Calculated properties

We ran HSEsol on a two-dimensional (2D) nanosheet of Mo2WS3Se3 (remark: doubtful: it includes the strain energy of another functional's geometry) and found that its enthalpy of mixing from the two-dimensional end members WSSe and MoSSe of the same structure type is -1.939 meV per atom.

We ran PET-OMat-S+D3(BJ) (machine-learned potential) on a sheet of MoWS2Se2 (remark: doubtful: the cell and its end members may not have kept one structure) and found that its enthalpy of mixing from the two-dimensional end members WSSe and MoSSe of the same structure type is 0.140 meV per atom.